DFT results

Crystal, Space group, Functional, Result
NpRhIr2B2, Cmmm, DFT-r2SCAN, interband part of Im ε(ω) at a photon energy of 3 eV 16; interband part of Im ε(ω) at a photon energy of 5 eV 8.9
tetragonal Mg2NbRh3, P4/mmm, DFT-r2SCAN, interband part of Im ε(ω) at a photon energy of 0.5 eV 58; interband part of Im ε(ω) at a photon energy of 0.75 eV 45; interband part of Im ε(ω) at a photon energy of 1 eV 51; interband part of Im ε(ω) at a photon energy of 1.25 eV 45; interband part of Im ε(ω) at a photon energy of 1.5 eV 28; interband part of Im ε(ω) at a photon energy of 2 eV 17
tetragonal Ca2Cu4Ga3Ge, P-4m2, DFT-r2SCAN, interband part of Im ε(ω) at a photon energy of 3 eV 5.1; interband part of Im ε(ω) at a photon energy of 5 eV 6.9
monoclinic CaMg3Ir, P21/m, DFT-r2SCAN, interband part of Im ε(ω) at a photon energy of 3 eV 7.8; interband part of Im ε(ω) at a photon energy of 5 eV 3.2